silicon in Fd3̄m, in shear on (110) along [1-10], other stresses relaxed | r²SCAN (remark: on a coarse k-mesh that may miss the band edges) | band gap at the r2SCAN maximum stress 0.00 eV
aluminum nitride in P6₃mc, wurtzite structure, in uniaxial strain normal to (11-20), lateral lattice held | r²SCAN (remark: past the first instability in r2SCAN; on a coarse k-mesh that may miss the band edges) | band gap at the r2SCAN maximum stress 2.32 eV